Simulation summary

alpha-quartz silica, vacancy-phosphorus pair (VSi–PSi), charge 0, spin 1/2, about C1 symmetry, nucleus: O with 1 O at 1.33 Å, part of the defect and with the most spin | DFT-HSE06 | net p spin on the atom (in its PAW sphere) 0.599 electrons